DFT results

an O vacancy with added H near the interface of amorphous HfO2 on amorphous In2O3, 0.0 Å into the amorphous HfO2 from interface 1
functional: HISS
remark: one site in one model; one charge is only metastable; the glass itself may hold the carrier; the passivant doesn't stay bonded at the defect; includes a wider rearrangement of the stack; its depth differs with its charge; the same calculation in HSE06 missed its lab check
(+3/+1) charge transition level above the a-In2O3 VBM: 3.61 eV